Crystal	System	Method	Remark	Electronic adsorption energy ΔE_ads, exothermic negative [eV]
H2O adsorbed on α-quartz SiO2(10-10) with 7.6 vicinal silanols per nm²	coverage 0.76 per nm², intact	RPA@PBEsol//r2SCAN+rVV10	the same calculation in CCSD(T)-corrected RPA+rSE missed its lab check	-0.48
SiHMe3 adsorbed on hydroxylated monoclinic HfO2(-111), with 2.3 terminal OH and 2.3 bridging OH per nm²	coverage 0.76 per nm², intact	r2SCAN+rVV10	not checked against measurements	-0.80
GeH₄ at the mono-H-terminated Si(110) surface, one H per topmost Si	coverage 0.80 per nm², intact	ωB97M-V//r2SCAN+rVV10	not checked against measurements	-0.20
SiHCl3 adsorbed on bare α-Al2O3(0001)	coverage 0.73 per nm², intact	ωB97M-V//r2SCAN+rVV10	not checked against measurements; at best metastable, as a reacted form is lower in r2SCAN+rVV10; a bond of the surface opens	-1.33